- gaseous TaCl4(OSiMe3): PBE0-D3(BJ) shortest Ta-Cl distance (centre to ligand) 2.295 Å, longest Ta-Cl distance (centre to ligand) 2.345 Å, Ta-O distance (centre to ligand) 1.808 Å, intrinsic atomic orbital charge on the central Ta 1.46 e, Bader charge on the central Ta 2.73 e
- amorphous Si₃N₄ slab bearing 4.3 NH₂ and 4.3 NH per square nanometer of surface, etch step (*N)2(*NH)Si(NH2) + HF(g) → (*N)2(*NH)SiF + NH3(g) (HF replacing NH2, with a neighbouring group of the surface as the proton's relay), Si site, reactant r(Si-N) = 1.71, 1.71, 1.81, 1.85 Å, rupture of the 1.71 Å bond, A_cell = 1.16 nm²: HSE06-D3(BJ)//r²SCAN+rVV10 (remark: one patch of a glass that a learned potential made; one site of one small amorphous model; the surface is metastable, as it has a lower form) calculated gap of the thin slab with its surface states (before the step) 4.34 eV, highest occupied level of the slab (before the step, relative to vacuum) -5.17 eV, lowest unoccupied level of the slab (before the step, relative to vacuum) -0.83 eV
- [Co(C₃H₂O₄)(OH)(H₂O)₃]⁻(aq), octahedral, quartet, ligand bound by 2 carboxyl O; ligand, in any protonation state: malonate: B3LYP-D4/C-PCM with no outer waters highest harmonic wavenumber 3833 cm-1
- gaseous SnH2(NH3): PBE0-D3(BJ) dipole moment 4.60 D, HOMO energy -5.60 eV, calculated HOMO-LUMO gap 4.38 eV, zero-point energy 130.8 kJ/mol, standard entropy at 298 K 298 J/(mol K), harmonic wavenumber of the strongest infrared band 1680 cm-1
- the aqueous cleavage of the Hf-O bond of Hf(OH)3-OHf(OH)3 (a cluster model of HfO2) by OH⁻, 4 further explicit waters, etchant at 1 mol/L, hydrolysis: ωB97M-V/C-PCM//B3LYP-D4 (remark: this method missed its lab check; includes the metal's uptake of water; the metal may hold too few waters; forms with a further bridge, which can be much lower, were left out) Gibbs energy of the reactant complex relative to the separated reactants (25 °C) -164.6 kJ/mol, Gibbs energy of the transition state relative to the separated reactants (Hf-O breaks, 25 °C) -98.3 kJ/mol, Gibbs energy of the product complex relative to the separated reactants (25 °C) -145.8 kJ/mol
- amorphous 4:1:1 indium-gallium-zinc oxide, O atom (neighbours In at 2.14 Å (which has 5 O), In at 2.18 Å (5 O), In at 2.22 Å (4 O), In at 2.23 Å (5 O); 2.48 Å from the defect) at an O vacancy (charge 0; the missing O was bonded to 3 In; nearest metals In at 1.5 Å, In at 1.9 Å, In at 2.9 Å, In at 3.5 Å and In at 3.7 Å), 1 eV broadening, energies calibrated against the measured ZnO peak: LAK with a full core hole on r²SCAN geometries (remark: not checked against measurements; a learned potential made the glass; the structure isn't a minimum in HSE06) peak cross-section of the O K-edge absorption (1st of 2 peaks) 1.13 Mb, peak cross-section of the O K-edge absorption (2nd of 2 peaks) 0.74 Mb
- amorphous Ga-Zn oxide (Ga:Zn = 5:1), Zn atom (neighbours O at 1.90, 1.96, 1.97, 2.13 and 2.29 Å; nearest metal Ga at 3.16 Å), defect-free, quenched sample 2: r²SCAN ΔSCF (remark: not checked against measurements; a learned potential made the glass) core-level Zn 2p binding-energy shift (relative to its element's mean in the defect-free film) -0.45 eV
- rutile TiO₂, (110) film clamped to the lattice of MoO2, space group Imma: HSE06 on r²SCAN+rVV10 geometries (remark: not checked against measurements) calculated band gap 3.60 eV
- iPrOH adsorbed on fluorinated monoclinic HfO2(-111), with 18.3 F per nm², 0.76 intact molecules per nm²: r²SCAN+rVV10 (remark: the surface is metastable, as it has a lower form; a bond of the surface opens) net Bader charge on the adsorbate 0.11 e, vacuum level shift on adsorption -0.69 eV
- wurtzite zinc oxide, Ag incorporated on the Zn sublattice paired with a Zn self-interstitial, charge +1, atom: Zn with 4 O at 1.88 to 2.07 Å, 1 Ag at 2.40 Å and 3 Zn at 2.61 to 2.70 Å, part of the defect: PBEsol ΔSCF on r²SCAN geometries (remark: such values missed their lab check, which had only other elements) core-level Zn 2p binding-energy shift (relative to the perfect crystal) 1.03 eV
- pristine Ru(0001) compared to a-SiO₂ with a surface OH density of 4.1 per nm², initial uptake of pentakis(dimethylamido)tantalum after the inhibitor acetic acid (100 Pa; a full layer wherever it stays), precursor gas at 10 Pa: transition-state theory on optB88-vdW//r²SCAN+rVV10 (no better than guessing on published processes) (remark: r2SCAN+rVV10 missed its lab check on sticking probabilities; first steps on ideal surfaces, not a film's selectivity; one patch of a glass that a learned potential made; the slab has a lower form; this approach missed its lab check on selectivity; uptake on Ru(0001) is rough) log10 of the uptake rate on Ru(0001) over that on SiO2 (150 °C) -44.1
- monoclinic (P21/c) HfO2 with Y on 12.5% of the cation sites and compensating vacancies on 3.12% of the O sites, with the dopants clustered on neighbouring sites, stress-free, Hf28Y4O62 cell: DFT-HSE06 (remark: not checked against measurements) shortest edge of the pseudocubic cell 5.178 Å, middle edge of the pseudocubic cell 5.192 Å, longest edge of the pseudocubic cell 5.335 Å
- amorphous 3:2:1 indium-gallium-zinc oxide, In atom (neighbours O at 2.16, 2.17, 2.18, 2.20, 2.22 and 2.31 Å; nearest metal Zn at 3.20 Å; 4.37 Å from the defect) at an O vacancy (charge +1; the missing O was bonded to 2 In and 1 Ga; nearest metals In at 1.8 Å, In at 2.1 Å, Ga at 2.3 Å, In at 3.0 Å and Ga at 3.4 Å): HSE06 on r²SCAN geometries (remark: not checked against measurements; a learned potential made the glass; it may ionize in a larger cell; this method's Ga and In couplings were 30 to 70% too small in two measured radicals; the isotropic part lacks core polarization; this form is never the stable one in HSE06) isotropic ¹¹⁵In hyperfine coupling 81.9 MHz, principal ¹¹⁵In hyperfine value (smallest in size) 81.2 MHz, principal ¹¹⁵In hyperfine value (middle in size) 81.6 MHz, principal ¹¹⁵In hyperfine value (largest in size) 82.8 MHz
- amorphous SiO2 of ordinary density, built by bond switching, one Ne atom, at one cell's lowest site, centred 3.11 Å from the nearest atom of the undisturbed glass, closest contact Ne to O 3.11 Å: r²SCAN on r²SCAN+rVV10 geometries (remark: not checked against measurements; the glass is a bond-switching model) solution energy (from the free gas, negative if bound) -0.06 eV
- antipolar orthorhombic (Pbca) ZrO2 with Ga on 6.25% of the cation sites and F on 3.12% of the anion sites, stress-free, one quasi-random Zr30Ga2O62F2 cell: r²SCAN+rVV10 volume per cation site 33.43 Å³
- gaseous bismuth trichloride (BiCl3), Bi atom (bonded to 3 Cl), isolated molecule: r²SCAN on r²SCAN+rVV10 geometries Bader charge of Bi (ground state) 1.55 e, Bader charge of Bi (with the core hole, counting its charge) 1.83 e
- the gas-phase reaction [BH2(NEt2)]2 → 2 BH2(NEt2): a collision-limit estimate on r²SCAN-D4//PBE0-D3(BJ) (remark: not checked against measurements; at the collision or kT/h limit) log10 of an upper bound on the high-pressure rate constant in s⁻¹ (300 °C) 13.1
- a-InGaZnO₄ at a low density of 5.24 g/cm³, Zn atom (with a share of the trapped electrons; neighbours O at 1.98, 1.99 and 2.02 Å; nearest metal In at 2.66 Å; 4.3 Å from the defect) at interstitial H (charge -1; as a hydroxyl; nearest metals Ga at 2.5 Å, In at 2.6 Å, In at 2.9 Å, Ga at 2.9 Å and In at 3.0 Å): LAK ΔSCF on r²SCAN geometries (remark: not checked against measurements; a learned potential made the glass; metals trap two of the electrons, and in HSE06 such forms are almost never as stable as charge +1; includes a lasting rearrangement of the glass; without the cell's charged background, about 0.2 eV higher per unit of positive charge) core-level Zn 2p binding-energy shift (relative to its element's mean in the defect-free film) 0.01 eV
- wurtzite gallium nitride, Cr incorporated on the Ga sublattice, charge 0, spin 3/2, about C1 symmetry, nucleus: N with 3 Ga at 1.95 Å and 1 Cr at 1.96 Å, 1.96 Å from the atom with the most spin: DFT-HSE06 net p spin on the atom (in its PAW sphere) -0.024 electrons
- Al(110) slab, initially bare, with H surface coverage of 26.7 atoms per square nanometre, 0.90 nm² surface cell: r²SCAN+rVV10 (remark: a rebuilt layer, which a real surface needn't reach) mean Bader charge (added H bonded to 2 Al) -0.80 e, mean H-Al bond length (added H bonded to 2 Al) 1.775 Å
- oxygen vacancy near the a-HfO₂/a-Al₂O₃ interface, 1.9 Å into the amorphous Al2O3 from interface 1, total charge +1, reaction: H in the O vacancy → the vacancy + H on a nearby anion: DFT-r2SCAN (remark: one path at one site in one model; only H's modes are counted; not checked against measurements) zero-point correction to the forward barrier (with hydrogen) -0.076 eV, zero-point correction to the forward barrier (with deuterium) -0.054 eV, zero-point correction to the reverse barrier (with hydrogen) -0.157 eV, zero-point correction to the reverse barrier (with deuterium) -0.111 eV, zero-point correction to the reaction energy (with hydrogen) 0.080 eV, zero-point correction to the reaction energy (with deuterium) 0.057 eV
- isolated neutral Ne–Ne diatomic system, ΔE = E_pair − ΣE_atom, lowest electronic state identified: scalar-relativistic MP2 (remark: the same calculation in r2SCAN missed its lab check on noble gases' repulsion below 80 eV) interaction energy (0.35 Å apart) 734.0 eV, interaction energy (0.4 Å apart) 515.6 eV, interaction energy (0.45 Å apart) 369.4 eV, interaction energy (0.5 Å apart) 270.0 eV, interaction energy (0.6 Å apart) 153.7 eV, interaction energy (0.7 Å apart) 96.09 eV
- amorphous 1:3:2 indium-gallium-zinc oxide, O atom (bonded to 1 In and 2 Ga; 2.44 Å from the defect) at an O vacancy holding one H (charge -1; as H on metal; the missing O was bonded to 1 In and 3 Ga; nearest metals Ga at 1.8 Å, Ga at 2.2 Å, In at 2.2 Å, Ga at 2.4 Å and Ga at 3.0 Å): DFT-r2SCAN (remark: not checked against measurements; a learned potential made the glass; metals trap two of the electrons, and in HSE06 such forms are almost never as stable as charge +1; includes a lasting rearrangement of the glass; without the cell's charged background, about 0.2 eV higher per unit of positive charge; with the core hole its sign may differ) initial-state O 1s binding-energy shift (relative to its element's mean in the defect-free film) 0.30 eV, initial-state O 1s binding-energy shift (relative to the same atom without the defect) 0.08 eV
- elementary step cyclo[C(CHCH)CHCHCHCHCH]* + O* -> cyclo[C(CHCH)CCHCHCHCH]* + OH* on the Ru(101̄5) surface: rev-vdW-DF2 C-H distance in the transition state (breaking bond) 1.46 Å, H-O distance in the transition state (forming bond) 1.38 Å, magnitude of the transition state's imaginary frequency (rigid slab) 1693 cm-1, net Bader charge on the adsorbate in the transition state -1.66 e, zero-point correction to the forward barrier -0.22 eV
- the reaction ScCl3* + Al* → ScCl2* + AlCl* on Al/Sc-terminated Al3Sc(111): r²SCAN+rVV10//rev-vdW-DF2 (remark: the same calculation in rev-vdW-DF2 missed its lab check) activation barrier from the separately adsorbed reactants 0.94 eV
- gaseous Ga2(OtBu)2(Me)2Cl2, from the crystal with space group P21/c, 2 formula units per primitive cell: rev-vdW-DF2 dipole moment 0.00 D, mean Ga-Cl bond length 2.190 Å, mean Ga-O bond length 1.945 Å, mean Ga-C bond length 1.952 Å
- an isolated pair of neutral Mn and Y atoms, lowest electronic state found, spin-unrestricted: scalar-relativistic MP2 (remark: unlike r2SCAN's) net number of unpaired spins (0.45 Å apart) 2, net number of unpaired spins (0.5 Å apart) 0.00, net number of unpaired spins (1.5 Å apart) 0.00, net number of unpaired spins (2.2 Å apart) 4
- amorphous 5:1:3 indium-gallium-zinc oxide, In atom (bonded to 6 O; 3.86 Å from the defect) at an O vacancy holding one H (charge -1; as H on metal; the missing O was bonded to 2 In, 1 Ga and 1 Zn; nearest metals In at 1.8 Å, In at 1.9 Å, In at 2.7 Å, In at 3.3 Å and Ga at 3.6 Å): DFT-r2SCAN (remark: not checked against measurements; a learned potential made the glass; it may ionize in a larger cell; metals trap two of the electrons, and in HSE06 such forms are almost never as stable as charge +1; without the cell's charged background, about 0.2 eV higher per unit of positive charge; with the core hole its sign may differ) initial-state In 1s binding-energy shift (relative to its element's mean in the defect-free film) 0.00 eV, initial-state In 1s binding-energy shift (relative to the same atom without the defect) -0.14 eV
- ruthenium aluminide in Pm3̄m, no. 221, substitutional Ru on the Al sublattice at an anti-phase boundary on (112), shift vector 1/2[111̄], laterally offset from the ideal fault structure: RPBE on r²SCAN geometries (remark: not checked against measurements; the guest's magnetic state differs between sites; may be too low, as whole planes slid) segregation energy (on the site nearest the fault plane, negative if bound) -0.983 eV
- gas-phase DI channel e⁻ + CHBr₃ → 2e⁻ + CHBr₂⁺ + Br: CCSD(T)//ωB97X-D3(BJ) thermochemical threshold energy at 0 K 10.60 eV
- P42/nmc tetragonal Hf₀.₅Zr₀.₅O₂ containing 18.8% germanium on the metal sites, σ = 0, single SQS configuration, Hf₁₃Zr₁₃Ge₆O₆₄: DFT-r2SCAN (remark: not checked against measurements; the tetragonal cell is distorted, and is tetragonal only on average) shortest edge of the pseudocubic cell 5.000 Å, middle edge of the pseudocubic cell 5.049 Å, longest edge of the pseudocubic cell 5.289 Å
- Sn₄Li₅Na₂ in R3̄m, no. 166, geometry optimized at the r²SCAN level: r²SCAN + SOC ballistic conductance per area (across the (0001) plane) 0.0455 ×10¹⁵ S/m², ballistic conductance per area (across the (10-10) plane) 0.256 ×10¹⁵ S/m², ballistic conductance per area (across the (11-20) plane) 0.257 ×10¹⁵ S/m², ballistic conductance per area (across the (10-11) plane) 0.256 ×10¹⁵ S/m²